At the PBEsol on HSE06 geometries level, the hafnium–scandium complex (HfAl–ScAl) in wurtzite AlN (charge 0, spin 1/2, about C1 symmetry, nucleus: Al with 4 N at 1.84 to 1.91 Å, 3.14 Å from the atom with the most spin) (remark: the isotropic part lacks core polarization) shows an isotropic component of the aluminum-27 hyperfine interaction of 20.6 MHz and a ²⁷Al dipolar hyperfine coupling b (A_∥ = a_iso + 2b) of 0.73 MHz.